Calculated properties

According to r2SCAN, UPt2Sn in P63/mmc (remark: doubtful) has a volume of 22.0 A^3/atom. According to TM, MgHfZrAg in P4mm has a volume of 20.5 A^3/atom.